DFT results

| Formula | Case | Theory | Shortest bond length Ti-N [Å] | Longest bond length Ti-N [Å] | Bond length Ti-Cl (to the adsorbate) [Å] |
|---|---|---|---|---|---|
| TiN(100) (clean surface) | surface Ti atom (bonded to 5 N, and to Cl of the adsorbate; 0.1 Å below the adsorbate-free surface's top heavy atom; one of 2 alike) beside intact adsorbed SiCl2, adsorbed at an areal density of 0.86/nm² | r2SCAN+rVV10 | 2.03 | 2.23 | 2.78 |